Computed values

A neutral Mg vacancy in perovskite KMgF3 (Pm-3m) (40-atom cell) was studied in DFT-LDA, where its calculated maximum gap around the Fermi energy equals 7.286 eV and its calculated energy gap between occupied and unoccupied states equals 0.000 eV.
Within r2SCAN meta-GGA, a neutral Br interstitial in BeBr2 (Ibam) (30-atom cell) is found to have a calculated maximum gap around the Fermi energy of 4.245 eV and a calculated energy gap between occupied and unoccupied states of 1.029 eV.